With binary-encounter-Bethe (BEB) theory on G0W0 levels//ωB97X-D3(BJ), we obtain for gaseous PtF4 (name: platinum tetrafluoride) (remark: not checked against measurements) a total electron-impact ionization cross section at 200 eV of 8.92 Å², a total electron-impact ionization cross section at 500 eV of 5.91 Å² and a total electron-impact ionization cross section at 1000 eV of 3.76 Å².